DFT results

In3P2Sb (P3m1) | DFT (PBEsol) | atomic volume: 28.3 Å^3/atom
Zn2CdMg3O6 (Pm) | DFT (r2SCAN) | atomic volume: 12.5 Å^3/atom